Computed values

Compound	System	Theory	Remark	s-orbital spin population in the atom's PAW sphere [electrons]	Atomic p spin population (PAW sphere) [electrons]
InGaZnO₄ with an amorphous structure	O atom (neighbours Ga at 1.85 Å (which has 4 O), In at 2.18 Å (6 O), In at 2.26 Å (6 O), In at 2.64 Å (4 O); 2.97 Å from the defect) at an O vacancy (charge +1; the missing O was bonded to 2 In and 1 Ga; nearest metals In at 1.9 Å, In at 2.0 Å, Ga at 2.6 Å, Ga at 2.7 Å and In at 3.5 Å)	LAK on r²SCAN geometries	a learned potential made the glass	0.004	0.038